| Crystal | Symmetry | System | Functional | Site-averaged Te 3d5/2 BE (initial-state approximation) [eV] | Range of initial-state Te 3d5/2 binding energies across sites [eV] |
|---|---|---|---|---|---|
| Zn$_{2}$Cu$_{2}$Cs$_{3}$Te$_{7}$ | C2/m, #12 | element: Te | r2SCAN, initial state alone | 571.50 | 1.64 |
| CsLaZnTe3 | Cmcm | element: Te | r2SCAN, initial state alone | 570.50 | 0.45 |
| LiTe$_{3}$ | R$\bar{3}$m, #166 | element: Te | r2SCAN, initial state alone | 572.78 | 1.02 |
| Sc$_{2}$PtKTe$_{6}$ | R$\bar{3}$m, #166 | element: Te | r2SCAN, initial state alone | 571.56 | 1.75 |
| Al$_{2}$PbTe$_{3}$ | P$\bar{3}$m1, #164 | element: Te | r2SCAN, initial state alone | 572.66 | 1.34 |